First-principles data

At the PBEsol on r2SCAN geometries level, an additional iridium atom in the amorphous HfAl2O5 matrix (charge state +3, EF at midgap, averaged over the lowest-energy site of each cell) (remark: not checked against measurements; a learned potential made the glass; the glass settled further in some cells) shows an E_sol vs. bulk Ir of 4.83 eV and a dissolution energy with respect to a free Ir atom of -3.54 eV.

At the r2SCAN+rVV10 level, one Kr atom in SnO2 glass (lowest-energy site in one cell, centered 2.69 Å from the nearest atom of the pristine glass, shortest contact Kr–O 2.83 Å) (remark: not checked against measurements; a learned potential made the glass) shows a binding energy of the dissolved species in the host (free gas as zero, negative if bound) of 0.30 eV and a change in zero-point energy on dissolution of 0.02 eV.

According to RPBE on r2SCAN geometries, interstitial Nb in Ta5N6 (P63/mcm) (remark: not checked against measurements) has an E_sol(Nb) vs. bulk Nb of 1.67 eV.

According to optB86b-vdW on r2SCAN geometries, a Mn-for-C substitution in cubic columbium carbide (Fm-3m) (chemical-potential range limited by precipitation of the pure elements or by vacancies forming spontaneously, without other compounds as competing phases) (remark: not checked against measurements) has a dissolution energy of Mn from bulk Mn (Nb-rich) of 4.11 eV and a dissolution energy of Mn from bulk Mn (C-rich) of 4.24 eV.

At the RPBE on r2SCAN geometries level, an additional boron atom in the amorphous Ta50C25N25 matrix (inserted into the largest voids, then relaxed, average over sites) (remark: not checked against measurements; a learned potential made the glass) shows an E_sol vs. bulk B of 0.07 eV.

At the optB86b-vdW on r2SCAN geometries level, a K-for-Ta substitution in trigonal ditantalum carbide (P-3m1) (chemical-potential range limited by precipitation of the pure elements or by vacancies forming spontaneously, without other compounds as competing phases) (remark: not checked against measurements) shows a dissolution energy of K from bulk K (Ta-rich) of 7.37 eV and a dissolution energy of K from bulk K (C-rich) of 6.38 eV.

According to HSE06 on r2SCAN geometries, amorphous SiOₓ (x = 1.75) containing one interstitial Co atom (charge state +1, EF at midgap, averaged over the lowest-energy site of each cell) (remark: not checked against measurements; the glass is a bond-switching model) has a dissolution energy with respect to a free Co atom of -0.95 eV.

According to PBE0-D3(BJ) on r2SCAN+rVV10 geometries, one triplet O2 molecule in amorphous Si40O70 cell representing SiOₓ at x = 1.75 (energetically preferred site in one glass model, centered 3.26 Å from the nearest atom of the unperturbed network, closest approach O–O at 3.21 Å) (remark: not checked against measurements; the glass is a bond-switching model; the search can miss sites where the gas takes an electron or reacts) has a binding energy of the dissolved species in the host (free gas as zero, negative if bound) of -0.24 eV.

At the PBEsol on rescaled r2SCAN geometries level, bromine trapped by the molybdenum vacancy in cubic trimolybdenum silicide (Pm-3n) (Br neighboring 6 Mo and 3 Si, vacancy creation included, reference states: Br2(g) for added Br, elemental molybdenum for removed Mo) (remark: not checked against measurements) shows an E_sol (no ZPE) of 4.41 eV and an impurity solution energy after r2SCAN zero-point correction of 4.43 eV.

At the optB86b-vdW on r2SCAN geometries level, an In-for-Al substitution in cubic rhodium aluminide (Pm-3m) (chemical-potential range limited by precipitation of the pure elements or by vacancies forming spontaneously, without other compounds as competing phases) (remark: not checked against measurements) shows a dissolution energy of In from bulk In (Rh-rich) of -0.09 eV and a dissolution energy of In from bulk In (Al-rich) of 1.64 eV.

At the r²SCAN level, a K-for-Si substitution in orthorhombic dinickel silicide (Pnma) (remark: not checked against measurements) shows a heat of solution of potassium (references: bulk K and bulk Si) of 6.19 eV.

At the r2SCAN+rVV10 on rescaled r2SCAN geometries level, He at an interstitial site in cubic IrAl (Pm-3m) (ground-state configuration, He in 1-fold Al coordination, gaseous He as reservoir) (remark: not checked against measurements; the real crystal is probably full of vacancies, unlike this ideal one) shows an E_sol (no ZPE) of 5.93 eV and an impurity solution energy after r2SCAN zero-point correction of 6.07 eV.